DFT results

r2SCAN+rVV10 run on Heusler MnRu2Sn, (110) surface plane, 4.3 Å film (remark: not the ground state; doubtful) finished: work function = 4.43 eV